Computed values

Formula  Space group  System  Functional  Remark  Result
Mg4Si4SeO11  P1  middle dopant pair  PET-OMat-S (machine-learned potential)  -  pair association energy (negative favors association) -3.748 eV
SnInAu2  -  (100) film, ~8 Å slab cut parallel to the {11-20} planes of the hexagonal parent structure  r2SCAN  -  work function φ 4.45 eV
YLa3O6  Cm  -  PBEsol  -  average bond length from La to its 7 closest atoms 2.493 angstrom; average bond length from Y to its 7 closest atoms 2.426 angstrom
(010)-oriented VSc2C2 surface  C2/c  14.5 Å thin film  PBEsol  -  work function φ 2.91 eV
Pb2SeTe  C2/m  neutral Se_Pb center (site 1 of 2), 36-atom cell, chemical potentials of the pure elements  BEEF-vdW  doubtful: it includes the strain energy of another functional's geometry  E_f 1.80 eV
Ga2ZnCu9  P4/mmm  neutral Zn_Cu center (site 3 of 4), simulation box of 48 atoms  PBEsol  -  DOS near E_F (about ±0.4 eV) 0.284 states/eV per atom
Ru2MoTi3  P4/mmm  -  PET-OMat-S (machine-learned potential)  -  formation energy -0.52 eV/atom
(10-10)-oriented GaZr3Hf3Sb2 surface  P-62m  13.0 Å thin film  r2SCAN  -  DOS near E_F (about ±0.2 eV) 0.938 states/eV per atom
(110)-oriented Cu2PdPt surface  Fm-3m  8.4 Å thin film  HSE06  -  calculated E_gap 0.00 eV
Hg3Cd3SeTe5  Pmm2  -  HSE06  -  calculated widest gap in the density of states around E_F 0.649 eV; calculated energy separation between the highest filled and lowest empty states 0.649 eV
Al3MnV12  Pmmm  neutral Va_Al center (site 1 of 2), simulation box of 32 atoms  HSE06  -  DOS near E_F (about ±0.4 eV) 0.835 states/eV per atom
Ge2Si3  Imma  -  HSE06  -  calculated widest gap in the density of states around E_F 0.938 eV; calculated energy separation between the highest filled and lowest empty states 0.938 eV
discandium carbide (Sc2C)  P-3m1  Fe_Sc center, 1/18 substitution  r2SCAN  doubtful: the cells may be in different spin or electronic states, so their differences needn't come from the stated change  substitution energy 1.39 eV
(100)-oriented ZrSc2YSb2 surface  I4mm  6.2 Å thin film  r²SCAN+SOC  doubtful: it includes the strain energy of another functional's geometry  surface energy σ 1.20 J/m²
GaAlPt2Ti2Li2  P4mm  -  HSE06  -  calculated E_gap 0.00 eV
cobalt diselenide (CoSe2)  -  (100) film, ~9 Å thick  PBEsol  -  a-axis lattice constant 3.524 angstrom; b 4.777 angstrom; average distance from each atom to its closest neighbor 2.283 angstrom; geometric thickness (center to center of the outermost atoms) 7.454 angstrom